Simulation summary

We ran MACE-MPA-0 (machine-learned potential) on SnHg3Se2Te2 (Fmm2) and found that its K0 is 16 GPa.

We ran rVV10 on BiSe2S3F (P1) and found that its K0 is 20 GPa.

When TiMo2SiC4 (P3m1) is calculated with SevenNet-l3i5 (machine-learned potential) (remark: doubtful: it relaxed to a cell whose proportions differ from the given one's by over 8%), the K0 is 220 GPa.

When indium niobium oxide (InNbO4) (Cmcm) is calculated with r²SCAN, the K0 is 75 GPa. In experiments on InNbO4 (wolframite, P2/c), the bulk modulus is 179 GPa.

When the Sc-Ag-Sn compound Sc2AgSn (Fm-3m) is calculated with r²SCAN, the K0 is 84 GPa.

When the Ru-Ga-Al compound Ru2GaAl (P4/mmm) is calculated with LDA, the K0 is 239 GPa.

When tin silicide (SnSi5) (P3m1) is calculated with PBEsol, the K0 is 79 GPa.

We ran PBEsol on MgZn4 (I4/m) and found that its K0 is 69 GPa.

When the Mg-Cd-Pt-In compound MgCdPt2In2 (P-4m2) is calculated with PBEsol, the K0 is 98 GPa.

When CaPbSn2Te4 (P2/m) is calculated with PET-OMAD-S (machine-learned potential), the K0 is 40 GPa.

When potassium beryllium arsenide (KBe4As3) (P4/mmm) is calculated with MACE-MPA-0+D3(BJ) (machine-learned potential), the K0 is 66 GPa.

When indium gallium phosphide (InGa6P7) (Imm2) is calculated with r²SCAN, the K0 is 84 GPa.

We ran r²SCAN on silver palladium oxide (AgPdO2) (Pmmm) and found that its K0 is 137 GPa.

We ran SevenNet-l3i5 (machine-learned potential) on the Sc-Pd-Pt compound Sc2Pd3Pt (R-3m) and found that its K0 is 155 GPa.

When the Cu-Au-In compound CuAu3In8 (Pm-3m) is calculated with PBEsol, the K0 is 72 GPa.

When InGa2N2As (Imm2) is calculated with PBEsol, the K0 is 91 GPa.

We ran HSE06 on the Ca-Ir-Sn compound CaIrSn (P4/nmm) and found that its K0 is 72 GPa.

We ran PET-OMat-S (machine-learned potential) on zirconium vanadium carbide (Zr5VC6) (P-3m1) and found that its K0 is 221 GPa.

We ran PBEsol on the Ti-Ta-W compound Ti2TaW5 (C2/m) and found that its K0 is 247 GPa.

When the Cu-Pt-Al compound CuPtAl2 (Cmmm) is calculated with HSE06, the K0 is 163 GPa.

We ran HSE06 on lanthanum palladium silicide (La2PdSi3) (Pmm2) and found that its K0 is 95 GPa.

We ran PBEsol on Ba2CoZnN (P4/mmm) and found that its K0 is 60 GPa.

When Ca2AsF (Pmmn) is calculated with PBEsol, the K0 is 55 GPa.

When the Fe-Pb-Sn compound Fe3PbSn2 (P6/mmm) is calculated with HSE06 (remark: not the ground state; doubtful), the K0 is 73 GPa.